First-principles data

1. KLiSbNbO<sub>6</sub> (R3, rhombohedral): SevenNet-l3i5+D3(BJ) (machine-learned potential) K<sub>0</sub> 124 GPa
2. ZrIr<sub>4</sub>Hg (F-43m, cubic): PET-OMat-S (machine-learned potential) K<sub>0</sub> 223 GPa